TiPtSe₂Te₂ (Pm, #6), freestanding sheet, 2 monolayers; r2SCAN+rVV10 (remark: doubtful); work function 5.17 eV
Ga2AlAs2Sb (Pmn21), (100) surface, 8.2 Å film; PBE (remark: doubtful: it includes the strain energy of another functional's geometry); E_surf 0.53 J m⁻²
PbI2, Bi substituting for Pb in a sheet, 1 in 12; LDA; work function 3.89 eV
ordered GeS₀.₅Se₁.₅, freestanding sheet; PBEsol+D3; DOS near EF (about ±0.4 eV) 0.228 states/eV per atom
ordered GaTe₀.₇₅S₀.₂₅ (P1, #1), silicon replacing gallium (Si_Ga) (site 4 of 4), 1/16 substitution; rVV10 (remark: doubtful); substitution energy 1.26 eV
ScInGaAlN4 (Pm); PBE; mean electronic dielectric constant ε∞ 6.255
Pd6GeSi2 (P-62m), (10-10) surface, 11.3 Å film; PBEsol; work function 4.82 eV
GeIn₂Te₄, neutral indium on the germanium site (In_Ge) in a sheet, periodic cell with 28 atoms; r2SCAN; out-of-plane distance between the outermost atoms 10.47 Å
orthorhombic SrRuO₃, (100) slab, d_slab = 8.2 Å; PBE; work function 4.57 eV; vs expt.: SrRuO3 (Pnma): work function 4.95 eV
ZnTe (F-43m), (110) surface, 10.9 Å film; r2SCAN+D4; electron affinity 3.20 eV; vs expt.: ZnTe (zincblende, F-43m): electron affinity 3.53 eV
Pt₃Se₂Te₄ (Cm, #8), (010) slab, d_slab = 4.0 Å; PBE; electron affinity 4.28 eV
AgFeAs (P4/nmm, #129), (001) slab, d_slab = 12.0 Å; PBE (remark: doubtful: it includes the strain energy of another functional's geometry); E_surf 0.67 J m⁻²